Si substituting for Sc at the Σ11 (113)[1-10] symmetric tilt grain boundary in L12 Al3Sc, solute coverage 1.81 atoms/nm² | DFT (r2SCAN) (remark: the solute changed the boundary's structure) | shortest Si–Al interatomic distance: 2.63 Å | shortest Si–Sc interatomic distance: 2.84 Å | Bader charge of the Si solute: -1.90 e | segregation-induced normal expansion of the grain boundary, relative to the undecorated boundary: -0.11 Å
alpha-quartz SiO2, As_Si–C_O, charge 0, spin 1/2, about C1 symmetry, nucleus: O with 2 Si at 1.60 to 1.61 Å, 2.87 Å from the atom with the most spin | hybrid DFT (HSE06) | local p-channel spin population (PAW-sphere projection): 0.014 electrons